DFT-PBE predicts that rhombohedral Cd₃ZnTe₃Se [R3m] has a bulk modulus B0 of 39 GPa.
DFT-PBEsol predicts that cubic CoGe (cobalt monogermanide) [Pm-3m] has an average volume per atom of 12.0 Å^3/atom.
DFT-r2SCAN predicts that the (11-20) facet of trigonal InGaPAs [P3m1] (6.1 Å thick film) (remark: doubtful: it includes the strain energy of another functional's geometry) has a surface energy γ of 0.58 J m-2.
EAM (force field) predicts that monoclinic PdNi₄ [C2/m] (remark: without LO-TO splitting) has a highest optical phonon frequency at Γ of 279 cm^-1.
PBE+D3 gives C replacing N in tetragonal Ge₂SiN₄ [I-42d] (1/16 substitution) (remark: doubtful: it includes the strain energy of another functional's geometry) a substitution energy of 2.44 eV.
SevenNet-l3i5 (machine-learned potential) gives orthorhombic Sb₃N₅ [Cmcm] an average volume per atom of 14.1 Å^3/atom.
MACE-MPA-0 (machine-learned potential) gives neutral antisite Si on the Sn sublattice in tetragonal SnSiO₄ [I4₁/amd] (relative to the pure elements, supercell of 36 atoms) a formation energy of 0.13 eV.
DFT (LDA) predicts that Se replacing S (site 2 of 4) in hexagonal NbW₂SnS₈ [P-6m2] (1/24 substitution) has a DOS near EF (about ±0.4 eV) of 0.255 states/eV per atom.